Ni on C's site in 3C-SiC in F-43m (neutral) was studied in DFT-PBEsol (remark: from a small supercell, whose images affect the defect strongly; the force constants are rough), where its longitudinal force constant ΦL(Ni–Si) for the 2 Si atoms nearest to Ni equals 15.4 eV/Å² and its Ni–Si stretching force constant for the 3rd to 4th nearest Si atoms equals 11.5 eV/Å².